Task: estimate the rev-vdW-DF2 result for CHCHCCC on Al/Cu-terminated η2-CuAl(001) (axis setting b < c < a).
Answer: net atoms-in-molecules (AIM) charge of the adsorbate -2.65 e, adsorption-induced work function change at a coverage of one adsorbate per 1.23 nm² 0.12 eV and maximum harmonic vibrational wavenumber of the adsorbate 3035 1/cm

Q: What does rev-vdW-DF2 give for SiFI adsorbed on Mo/Si-terminated tetragonal MoSi2(110) (remark: some starts fell apart, so it may be short-lived)?
A: The net atoms-in-molecules (AIM) charge of the adsorbate is -0.22 e, the adsorption-induced work function change at a coverage of one adsorbate per 1.25 nm² is 0.16 eV and the maximum harmonic vibrational wavenumber of the adsorbate is 808 1/cm.

Q: What does rev-vdW-DF2 give for N2H4 on CH2CHCHCH2-precovered Ru(0001) (2.0 CH2CHCHCH2/nm²) (in-plane cell area 1.02 nm²)?
A: The net atoms-in-molecules (AIM) charge of the adsorbate is 0.12 e, the adsorption-induced work function shift Δφ is -0.76 eV and the maximum harmonic vibrational wavenumber of the adsorbate is 3323 1/cm.

Task: estimate the r²SCAN+rVV10 result for ZrCl4 on GaAs(100)-(2×2) whose outermost layer consists of As-S pairs (adsorbed as the whole molecule, 0.78 per square nanometre).
Answer: net QTAIM charge of the adsorbate -0.08 e and adsorption-induced change in vacuum level, ΔE_vac 0.29 eV